DFT results

[rev-vdW-DF2] Sc4Pd2AgIn (R-3m, rhombohedral), (10-10) face, 6.8 Å film (remark: doubtful: it includes the strain energy of another functional's geometry): surface formation energy = 1.4 J/m²
[HSE] Ba2Mg2ScBi4 (C2/m, monoclinic), (001) face, 14.4 Å film (remark: doubtful: it includes the strain energy of another functional's geometry): surface formation energy = 0.4 J/m²
[r2SCAN+SOC] CuSnSb (F-43m, cubic), (110) face, 6.9 Å film: surface formation energy = 0.4 J/m²
[GGA-PBEsol] ScCoTiSi2 (C2/m, monoclinic), (010) face, 3.9 Å film: surface formation energy = 2.3 J/m²
[r²SCAN] NbMo4 (I4/m), (100) surface, 10.6 Å film: surface formation energy = 3.3 J/m²
[MACE-MPA-0 (machine-learned potential)] NbWMo2 (F-43m), (110) surface, 9.0 Å film: surface formation energy = 2.8 J/m²
[r2SCAN+D3(BJ)] InBiO2 (P63/mmc, hexagonal), (10-10) face, 11.6 Å film (remark: doubtful: it includes the strain energy of another functional's geometry): surface formation energy = 0.8 J/m²
[PET-MAD-S 1.6 (machine-learned potential)] Zr2AgIn (P4/mmm, tetragonal), (110) face, 4.4 Å film: surface formation energy = 1.4 J/m²
[PET-OMat-S (machine-learned potential)] SrSnS2 (P21/m, monoclinic), (001) face, 11.8 Å film: surface formation energy = 0.3 J/m²
[HSE] Ru6Pt (R-3m, rhombohedral), (10-11) face, 9.3 Å film (remark: doubtful: it includes the strain energy of another functional's geometry): surface formation energy = 3.0 J/m²
[GGA-PBEsol] W5Mo3 (P4/mmm, tetragonal), (110) face, 4.4 Å film: surface formation energy = 3.3 J/m²
[r2SCAN+rVV10] Ti3In (Pmmn, orthorhombic), (100) face, 11.8 Å film (remark: doubtful: it includes the strain energy of another functional's geometry): surface formation energy = 2.0 J/m²
[PET-OMat-S (machine-learned potential)] Pt6Ni5Zn (Immm), (001) surface, 5.7 Å film: surface formation energy = 2.1 J/m²
[HSE] Rb2PdO2 (Immm, orthorhombic), (010) face, 12.3 Å film: surface formation energy = 0.7 J/m²
[PBEsol+D3(BJ)] BiBO3 (P21/c), (001) surface, 7.9 Å film (remark: doubtful: it includes the strain energy of another functional's geometry): surface formation energy = 0.9 J/m²
[vdW-DF2] CaZn3Ge2 (C2/m, monoclinic), (100) face, 14.4 Å film (remark: doubtful: it includes the strain energy of another functional's geometry): surface formation energy = 0.7 J/m²
[BEEF-vdW] CaNiO3 (R-3c, rhombohedral), (11-20) face, 8.0 Å film (remark: doubtful: it includes the strain energy of another functional's geometry): surface formation energy = 0.9 J/m²
[MACE-MPA-0 (machine-learned potential)] rock-salt ZnO (Fm-3m), (110) surface, 7.6 Å film: surface formation energy = 1.4 J/m²
[GGA-PBEsol] W2RuNi2Si4 (P3m1), (11-20) surface, 3.9 Å film: surface formation energy = 2.0 J/m²
[r²SCAN] AlB3P2As2 (P3m1), (11-20) surface, 8.4 Å film: surface formation energy = 0.6 J/m²
[GGA-PBEsol] TaNb4Mn5 (P4/mmm, tetragonal), (110) face, 8.6 Å film: surface formation energy = 2.9 J/m²
[GGA-PBEsol] Mn2Fe4Co (R3m, rhombohedral), (11-20) face, 4.9 Å film (remark: doubtful): surface formation energy = 3.2 J/m²
[SevenNet-0 (machine-learned potential)] TaFeGe (P-62m, hexagonal), (10-10) face, 16.1 Å film: surface formation energy = 2.2 J/m²
[HISS] Pd5Au2Zn2 (C2/m, monoclinic), (010) face, 6.0 Å film (remark: doubtful: it includes the strain energy of another functional's geometry): surface formation energy = 1.3 J/m²